tetragonal ordered SrSe0.75S0.25 [P4/mmm], selenium vacancy (VSe), site 1c at 0.5 0.5 0; r2SCAN+rVV10 with HSE06 band edges (remark: further charges may be stable); emission FWHM at 300 K for electron capture in charge state +2 0.39 eV
monoclinic Zn2Si2AsP3 [C2], substitutional holmium on the zinc site (HoZn); r2SCAN with HSE06 band edges (remark: 4f levels left out); donor level (0/+) above Ev 1.75 eV; donor level (0/+) below Ec 0.15 eV
Pd5SnSe2 [I4/mmm]; r2SCAN+rVV10; first-neighbor distance r(Pd–Se) 2.50 angstrom; first-neighbor distance r(Pd–Sn) 2.81 angstrom
hexagonal Al2Ag3La (10-10) surface [P6/mmm], outermost layer a half layer of Al, subsurface 2 Ag; r2SCAN; electron work function 4.26 eV
TeOF2 [P21], F on O's site, site 2a at 0.2 0.54 0.94; HSE06 (remark: further charges may be stable); transition level (−/+) above Ev 3.64 eV; transition level (−/+) below Ec 2.05 eV
monoclinic LaSb3Te6 [P21/m], substitutional zirconium on the lanthanum site (ZrLa); r2SCAN+rVV10 with HSE06 band edges; donor level (0/+) above Ev 0.83 eV; donor level (0/+) below Ec 0.00 eV
monoclinic CuSrSbOSe2 [P21/m], substitutional tin on the antimony site (SnSb), in the growth that favours it most; r2SCAN with HSE06 band edges; formation energy with the Fermi level at midgap 0.32 eV
monoclinic Sr4O4Se3 [Pm], oxygen vacancy (VO), site 1a at 0.88 0 0.59; r2SCAN with HSE06 band edges (remark: further charges may be stable); zero-phonon line energy E_ZPL for capture of a hole by the defect with charge -2 1.93 eV; Franck–Condon relaxation energy on hole trapping by the -2 charge state 0.95 eV; mean phonon energy of the q → q + 1 hole-capture transition with q = -2 19 meV; Huang–Rhys factor (lower bound) for hole capture in the -2 charge state 50.1; classical barrier ΔEb for non-radiative hole capture in the -2 charge state 0.26 eV; Eem (radiative h⁺ capture, initial charge -2) 0.99 eV
stannite SnHgCu2Te4, substitutional aluminum on the tin site (AlSn), in the growth that favours it most; r2SCAN+rVV10 with HSE06 band edges; formation energy with the Fermi level at midgap 0.14 eV
orthorhombic bismuth orthotantalate, oxygen vacancy (VO), site 8e at 0.14 0.7 0.01; HSE06 (remark: further charges may be stable); transition level (2−/2+) above Ev 3.51 eV; transition level (2−/2+) below Ec 0.94 eV
orthorhombic SrCaC2O6 [Pmc21], substitutional lanthanum on the calcium site (LaCa), in the growth that favours it most; r2SCAN with HSE06 band edges (remark: further charges may be stable); formation energy with the Fermi level at midgap 0.67 eV
HfO2 [Pca21], Mg on Hf's site next to Sc on Hf's site; r2SCAN (remark: the host may rearrange around Mg_Hf(+1)); E_bind for (Mg_{Hf}-Sc_{Hf}) (q = 0) formed from Mg_{Hf} (q = +1) + Sc_{Hf} (q = -1) (positive = bound) 0.89 eV